First-principles data

Crystal	Symmetry	System	Functional	Remark	Result
Nb3S4	P63/m	Pt_Nb, 1 out of 12	TM	-	electronic density of states near the Fermi level (within about 0.4 eV) 0.396 states/eV per atom
TiNbV4	F-43m	Ta_Nb, 1 out of 4	r2SCAN	-	unit-cell edge length a 7.092 Å; average distance from the impurity site to the 16 nearest atoms 2.959 Å; ΔV/V (per-atom volumes) -0.114 %
Pd2Pt2Ni4SiGe3	Pm	-	PBEsol	-	electronic density of states near the Fermi level (within about 0.4 eV) 0.233 states/eV per atom; formation energy referenced to the P21/m phases of PdPtNi2Ge2 and PdPtNi2Si2 -2.626 meV per atom
Nb3CrAl2C2	P3m1	-	PBEsol	-	electronic density of states near the Fermi level (within about 0.4 eV) 0.481 states/eV per atom
Rh2In3	P-3m1	(0001) surface, film 21.9 angstroms in thickness	PBEsol	-	electronic density of states near the Fermi level (within about 0.2 eV) 0.541 states/eV per atom
Ca3Ga2O6	I4/mmm	(101) surface, 7.4 Å film	PBEsol	-	specific surface energy 0.79 J m⁻²
In3Au3PdSn2	P3m1	V_In[0] (4-fold site), supercell of 36 atoms	PBEsol	-	electronic density of states near the Fermi level (within about 0.4 eV) 0.375 states/eV per atom
Sr2Rh4GeSb3	P-4m2	V_Rh[0] (site 1 of 3), 30-atom cell, chemical potentials of the pure elements	SCAN+rVV10	doubtful: it includes the strain energy of another functional's geometry	formation energy E_f 1.17 eV
RbGaP	C2/m	P_i[0], 36-atom cell, chemical potentials of the pure elements	PBEsol	-	formation energy E_f 1.38 eV
Mg2Hg2Zn3CdS8	Pm	-	r2SCAN	-	average volume per atom 22.6 Å³ per atom
CoNi2Te2	Ibam	(010) surface, film 15.5 angstroms in thickness	HISS	doubtful: it includes the strain energy of another functional's geometry	specific surface energy 0.40 J m⁻²
Sc3Cu6Ga5	C2/m	Ga_Sc[0] (17-fold site), supercell of 28 atoms	PBEsol	-	electronic density of states near the Fermi level (within about 0.4 eV) 0.461 states/eV per atom